First-principles data

LiOsCa2O6 in Fm-3m by MACE-MPA-0 (machine-learned potential) → formation energy -2.10 eV atom⁻¹
ZrPtSi2 in Pmc21 by DFT-PBE (remark: doubtful: it includes the strain energy of another functional's geometry) → formation energy -0.58 eV atom⁻¹
TiSiC2 in P3m1 by PET-OMat-S (machine-learned potential) → formation energy -0.11 eV atom⁻¹
AuAlH4 in Cmmm by SevenNet-0 (machine-learned potential) (remark: doubtful: it includes the strain energy of another functional's geometry) → formation energy 0.15 eV atom⁻¹
Al2Ir in P4/mmm by DFT-PBE → formation energy -0.65 eV atom⁻¹
Ni2MgSn in Fm-3m by DFT-PBE → formation energy -0.16 eV atom⁻¹
SrLaZnSbO6 in F-43m by MACE-MPA-0+D3(BJ) (machine-learned potential) → formation energy -2.50 eV atom⁻¹
Cd3ZnS3Se in Ima2 by DFT-PBEsol → formation energy -0.65 eV atom⁻¹
InGaPSb in Pmm2 by DFT-PBEsol → formation energy -0.13 eV atom⁻¹
Ti2SnO6 in C222 by RPBE → formation energy -2.38 eV atom⁻¹
RbInS2 in I-42d by PET-OMAD-S (machine-learned potential) → formation energy -0.92 eV atom⁻¹
KScTi2O6 in P4/mmm by DFT-r2SCAN (remark: doubtful: it includes the strain energy of another functional's geometry) → formation energy -3.10 eV atom⁻¹
InAl5As2Sb4 in P3m1 by AM05 (remark: doubtful: it includes the strain energy of another functional's geometry) → formation energy -0.15 eV atom⁻¹
TaW2Co8Ni in Pmm2 by DFT-PBE → formation energy -0.13 eV atom⁻¹
Zn6GaAl3O12 in Cm by DFT-r2SCAN → formation energy -2.21 eV atom⁻¹
GaIn2BN4 in Cm by DFT-PBE → formation energy 0.07 eV atom⁻¹
Sc2Cl3Br3 in R3 by SevenNet-0+D3(BJ) (machine-learned potential) → formation energy -2.17 eV atom⁻¹
Pb2ZrTiO6 in P4mm by r2SCAN+rVV10 → formation energy -2.68 eV atom⁻¹
MgAgZnSi in F-43m by DFT-PBEsol → formation energy 0.13 eV atom⁻¹
BaSrPb2O6 in P4mm by r2SCAN+rVV10 → formation energy -1.96 eV atom⁻¹
Fe2PtNi in P4/mmm by RPBE → formation energy -0.20 eV atom⁻¹
GaAl2P3 in Cm by DFT-r2SCAN (remark: doubtful: it includes the strain energy of another functional's geometry) → formation energy -0.66 eV atom⁻¹
InGa2N3 in C2221 by DFT-r2SCAN → formation energy -0.43 eV atom⁻¹
Ti2Te3S, two-dimensional (2D) nanosheet by SevenNet-0 (machine-learned potential) → formation energy -0.88 eV atom⁻¹
MnFePtNi5 in Immm by DFT-PBEsol → formation energy -0.13 eV atom⁻¹
W4FeNiB4 in C2/m by SevenNet-l3i5 (machine-learned potential) → formation energy -0.46 eV atom⁻¹
Ga2PAs in P-4m2 by DFT-PBE → formation energy -0.38 eV atom⁻¹
RuCo in Pm-3m by MACE-MPA-0 (machine-learned potential) → formation energy 0.33 eV atom⁻¹
VNb3P4 in Pmm2 by DFT-PBE → formation energy -0.96 eV atom⁻¹
RbAgF3 in Pm-3m, starting from the Pm-3m structure by PBE+D3(BJ) (remark: doubtful: it includes the strain energy of another functional's geometry) → formation energy -1.88 eV atom⁻¹
cubic antiperovskite MgCNi3 by AM05 (remark: doubtful: it includes the strain energy of another functional's geometry) → formation energy -0.12 eV atom⁻¹
Ni7AuIn4 in P2/m by r2SCAN+rVV10 (remark: doubtful: it includes the strain energy of another functional's geometry) → formation energy -0.08 eV atom⁻¹